O(ads) on the Al-terminated (110) face of Al₃Ti, 5.7 O/nm² adlayer (4 per cell), weakest-bound atom in its most stable position, in the presence of the other adatoms by rev-vdW-DF2 (remark: metastable, as a structure with another adatom moved lies lower) -> O vib. freq. (fixed host, min. of 3 modes) 369 1/cm, middle of the three vibrational frequencies of O (host atoms fixed) 499 1/cm, highest of three vibrational eigenfrequencies with only the O atom free to move 539 1/cm
low-density amorphous InGaZnO₄ (5.53 g/cm³), Ga atom (bonded to 4 O; 2.74 Å from the defect) at interstitial H (charge +1; as a hydroxyl; nearest metals Zn at 2.3 Å, Zn at 2.4 Å, In at 2.5 Å, Ga at 2.7 Å and Ga at 3.4 Å) by LAK on r²SCAN geometries (remark: such values missed their lab check; a learned potential made the glass; the sign means little, as η is near 1) -> ⁷¹Ga quadrupolar coupling constant C_Q -15.0 MHz
reaction Si2H6* → 2 SiH3* on Si-terminated tetragonal MoSi2(112) precovered with 16.9 Si per nm², 1.24 nm² of surface per periodic cell by optB88-vdW//rev-vdW-DF2 (remark: not checked against measurements; the surface itself rearranges; the layer rearranges into a lower form than its reference; the layer has a lower arrangement that the search missed) -> ΔE of reaction with adsorbates at infinite separation -1.44 eV
gaseous Y(NH2), name: amidoyttrium by binary-encounter-Bethe (BEB) theory on Hartree-Fock orbitals with an ωB97M-V threshold (remark: not checked against measurements; Hartree-Fock's electronic state may differ from DFT's) -> electron-impact TICS at 50 eV 9.08 Å², electron-impact TICS at 70 eV 8.77 Å², electron-impact TICS at 100 eV 8.02 Å², electron-impact TICS at 200 eV 5.95 Å², electron-impact TICS at 500 eV 3.36 Å², electron-impact TICS at 1000 eV 2.01 Å²